First-principles data

Task: estimate the scalar-relativistic MP2 result for an isolated neutral Sc–Sc atom pair (lowest electronic state found, relative to the separated-atom limit) (remark: not checked against measurements).
Answer: two-body interaction energy at 2.2 Å separation -0.294 eV

Task: estimate the binary-encounter-Bethe (BEB) theory on Hartree-Fock orbitals with an ωB97M-V threshold result for gaseous B2(OH)4 (name: tetrahydroxydiboron) (remark: not checked against measurements).
Answer: total electron-impact ionization cross section at the peak 9.78 Å² and electron energy at the ionization cross section maximum 95 eV

Task: estimate the r2SCAN with semicore states result for an In atom (bonded to 5 O at 2.08 to 2.33 Å) in amorphous oxide with a metal composition of In:Ga:Zn = 2:2:1 (sample 4, generated by quenching, no defect introduced) (remark: such values missed their lab check, which had only other elements; a learned potential made the glass; the sign means little, as η is near 1).
Answer: ¹¹⁵In nuclear quadrupole coupling constant (C_Q) -207 MHz

Task: estimate the HSE06 result for C migration by the interstitial mechanism in HfZrO4 [Pc] (an ordered alloy, path: the lowest for long-range travel along one line, charge +4) (remark: not checked against measurements).
Answer: migration barrier Em 1.03 eV

Task: estimate the ωB97M-V/SMD//B3LYP-D4 with no outer waters result for the ligand substitution [Zn(H₂O)₆]²⁺ + C₂H₆O₂ ⇄ [Zn(C₂H₆O₂)(H₂O)₄]²⁺ + 2 H₂O in aqueous medium (ligand, in any protonation state: ethylene glycol) (remark: this method missed its lab check; the method's mean absolute error on like measurements is 8.1 log units).
Answer: log K for binding at 25 °C 0.6 and standard free energy of reaction (ΔG°_r, 25 °C) -3.5 kJ mol⁻¹

Q: What does ωB97M-V//r2SCAN+rVV10 give for EtSH adsorbed on α-cristobalite SiO2(101) with 4.9 Si-CH3 per nm² (molecular adsorbate, areal density 0.61 nm⁻²) (remark: not checked against measurements)?
A: The electronic adsorption energy ΔE_ads, exothermic negative is -0.36 eV.

Q: What does r2SCAN give for N on O's site in α-Al2O3 [R-3c] (charge +3, C1 symmetry, atom: the defect's N, with 2 O and 3 Al as neighbours) (remark: the structure may be metastable in r2SCAN)?
A: The largest eigenvalue of the on-site force-constant matrix (all other atoms held fixed) is 29.4 eV/Å², the second-largest eigenvalue of the single-atom Hessian (all other atoms frozen) is 19.5 eV/Å² and the smallest eigenvalue of the on-site force-constant matrix with all other atoms held fixed is 17.7 eV/Å².

Task: estimate the rev-vdW-DF2 result for the surface reaction CNH* → CN* + H* on the Ni-terminated δ-Ni₂Si(100) surface (axes b < a < c) (remark: not checked against measurements).
Answer: ΔE of reaction with adsorbates at infinite separation -0.12 eV

Task: estimate the ωB97M-V/SMD//B3LYP-D4 with no outer waters result for the aqueous equilibrium [MoO4]²⁻ + C6H6O ⇌ [MoO3(C6H5O)(OH)]²⁻ (ligand, in any protonation state: phenolate) (remark: not checked against measurements, and ωB97M-V/SMD's mean absolute error on binding constants is 8.1 log units).
Answer: log K at 25 °C -10.2 and standard free energy of reaction (ΔG°_r, 25 °C) 58.4 kJ mol⁻¹

Q: What does PBEsol on HSE06 geometries give for Fe(Ti) in anatase (titania) (charge 0, spin 2, about D2d symmetry, nucleus: O with 2 Ti at 1.91 to 1.95 Å and 1 Fe at 1.96 Å, 1.96 Å from the atom with the most spin, mean of 4 alike)?
A: The a_iso(¹⁷O) is -13.1 MHz, the anisotropic part b of the ¹⁷O hyperfine interaction (A∥ = a_iso + 2b) is -1.18 MHz, the ¹⁷O CQ is -2.59 MHz and the N↑ − N↓ in the atom's Voronoi cell is 0.098 electrons.

Task: estimate the r2SCAN-D4/SMD//B3LYP-D4 result for the aqueous cleavage of the Hf-O bond of Hf(OH)3-OHf(OH)3 (a cluster model of HfO2) by HF2⁻ (3 further explicit waters, etchant at 1 mol/L, a path on which the metal first binds the new group) (remark: this method missed its lab check; the metal has fewer neighbors than in many solids, so may react far more easily than its film; the metal may hold too few waters; ωB97M-V's barriers on metals are below measured ones; forms with a further bridge, which can be much lower, were left out).
Answer: largest free energy barrier at 25 °C measured from the reactants or any preceding minimum 45.1 kJ mol⁻¹ and log10 of the per-bond transition state theory rate in s⁻¹ at 25 °C in 1 M etchant 4.9

Task: estimate the HSE06 + Boltzmann transport with a constant relaxation time result for Sr2Rh [Fm-3m] (r2SCAN structure) (remark: the same calculation in r2SCAN missed its lab check on Hall coefficients for a constant mean free path; the lattice has imaginary phonons at 295 K in one or more functionals).
Answer: low-field Hall coefficient R0 at T = 295 K -2.40 ×10⁻¹⁰ m³/C

Task: estimate the r2SCAN result for an O atom (of a hydroxyl; neighbours Zn at 1.92 Å (which has 3 O), Zn at 2.04 Å (5 O); H at 0.990 Å; 0.99 Å from the defect) at an O vacancy holding two H (charge +2; as one H on metal and a hydroxyl; the missing O was bonded to 1 In, 1 Ga and 2 Zn; nearest metals Ga at 1.9 Å, Zn at 2.0 Å, Zn at 2.2 Å, In at 3.1 Å and Ga at 3.5 Å) in amorphous oxide with a metal composition of In:Ga:Zn = 1:3:6 (remark: not checked against measurements; a learned potential made the glass; without the cell's charged background, about 0.2 eV higher per unit of positive charge; with the core hole its sign may differ).
Answer: initial-state contribution to the O 1s binding energy shift from the average over O atoms in the defect-free film 0.52 eV and initial-state ΔBE(O 1s) vs. the same atom without the defect 1.21 eV

Q: What does (RPA+rSE)@PBEsol//r2SCAN+rVV10 give for the reaction O(surface) + 2 HF(g) → 2 F(surface) + H2O(g) on initially bare amorphous InGaZnO4, after replacing 0.9 O per nm² by 2 F each (1.16 nm² cell) (remark: not checked against measurements; one patch of a glass that a learned potential made)?
A: The mean differential reaction energy over the range from zero to this coverage is -2.13 eV.

Task: estimate the HSE06 on r2SCAN+rVV10 geometries result for monoclinic P21/c HfO₂ doped with 50% Zr on the cation sites (fully relaxed, single Hf₁₆Zr₁₆O₆₄ SQS) (remark: not checked against measurements).
Answer: HOMO offset relative to the polar orthorhombic Pca2_1 phase, with levels aligned at the anions 0.02 eV and conduction band edge relative to that of the polar Pca21 phase, with levels aligned at the anions -0.31 eV

Task: estimate the DD-RSH-CAM result for Br(C) in 4H-silicon carbide (Wyckoff 2b site, 4-fold coordinated by Si, mean neighbour distance 1.88 Å) (remark: this charge state isn't settled).
Answer: d_min(Br–Si), q = +3 2.33 Å, displacement of Br from the lattice site in charge state +3 0.01 Å, d_min(Br–Si), q = +2 2.32 Å, displacement of Br from the lattice site in charge state +2 0.05 Å, d_min(Br–Si), q = 0 2.33 Å and displacement of Br from the lattice site in charge state 0 0.04 Å